ordered KNaSi0.5Ge0.5As2 (space group C2) / GGA-PBE / energy of mixing from KNaGeAs2 and KNaSiAs2 in the Ima2 structure: 0.826 meV/atom